Simulation summary

When 119Sn Mössbauer spectroscopy of SnTaO3 in C2 is calculated with r²SCAN, the average isomer shift relative to CaSnO3 or SnO2 is 2.45 mm/s.
We ran r²SCAN on 119Sn Mössbauer spectroscopy of Sc3NbSn2C2 in P3m1 and found that its average isomer shift relative to CaSnO3 or SnO2 is 2.16 mm/s.
We ran r2SCAN+rVV10 on the 119Sn Mössbauer spectrum of KGaSnS4 in P-1 and found that its average isomer shift relative to CaSnO3 or SnO2 is 1.36 mm/s.
When 119Sn Mössbauer spectroscopy of Sr2Ni3CuSn4 in P-4m2 is calculated with r²SCAN, the average isomer shift relative to CaSnO3 or SnO2 is 1.81 mm/s.